Simulation summary

## Nb₄Ta₂C₃N₃ (space group P3̄m1, #164)
AM05 results
DOS near EF (about ±0.4 eV): 0.322 states/eV per atom

## ordered Ta₀.₂₅Nb₀.₇₅B (space group Pm3̄m, #221)
DFT-PBEsol results
cell volume per atom: 12 Å³/atom

## RuNiGaAl (space group Pmmm)
r2SCAN+SOC results
DOS near EF (about ±0.4 eV): 0.300 states/eV per atom

## ordered In₀.₇₅Ga₀.₂₅As₀.₇₅Sb₀.₂₅ (space group P1, #1), neutral In antisite on the Sb site, 32-atom cell, chemical potentials of the pure elements
DFT-HSE06 results
remark: doubtful: it includes the strain energy of another functional's geometry
E_f: 1.6 eV

## Ni₄CaSi₆ (space group I4̄2m, #121), Si-site Zn (8-fold site), on 1 of 18 sublattice sites
PET-OMAD-S (machine-learned potential) results
energy of substitution: -0.2 eV

## Li₂SiSe₂S (space group Cmc2₁, #36)
WC results
cell volume per atom: 22 Å³/atom

## Ga₃Fe₃Mn₂ (space group Pmmm, #47), neutral C interstitial, 32-atom cell, chemical potentials of the pure elements
DFT (LDA) results
remark: doubtful: it includes the strain energy of another functional's geometry
E_f: -1.1 eV

## CrSb3S8 (space group R-3m), sheet, 1 layer
HSE03 results
largest local spin magnetic moment μ_spin: 2.846 μB